Calculated properties

hexagonal NbWTe₄ [#187] was studied in rev-vdW-DF2, where its ΔHf equals -0.23 eV atom⁻¹.

TaSiC2 [P63mc] was studied in SevenNet-l3i5 (machine-learned potential), where its ΔHf equals -0.02 eV atom⁻¹.

Within MACE-MPA-0 (machine-learned potential), monoclinic Sr₂SnRuO₆ [#12] is found to have a ΔHf of -2.11 eV atom⁻¹.

trigonal PbZnS₂ [#156] was studied in DFT (PBEsol), where its ΔHf equals -0.51 eV atom⁻¹.

orthorhombic HfWSi [#46] was studied in LAK (remark: doubtful: it includes the strain energy of another functional's geometry), where its ΔHf equals -0.38 eV atom⁻¹.

orthorhombic Ta₂NbSbO₁₀ [#25] was studied in r2SCAN meta-GGA, where its ΔHf equals -2.55 eV atom⁻¹.

tetragonal Pt₅InSi [#123] was studied in MACE-MPA-0 (machine-learned potential), where its ΔHf equals -0.55 eV atom⁻¹.

cubic KLaHf₂O₆ [#225] was studied in MACE-MPA-0 (machine-learned potential), where its ΔHf equals -3.37 eV atom⁻¹.